First-principles data

amorphous Ga-Zn oxide (Ga:Zn = 1:2), Zn atom (bonded to 4 O at 1.92 to 2.00 Å), defect-free, quenched sample 7; r2SCAN meta-GGA (remark: such values missed their lab check; a learned potential made the glass); quadrupole coupling C_Q of ⁶⁷Zn: 27.1 MHz; field-gradient asymmetry η: 0.33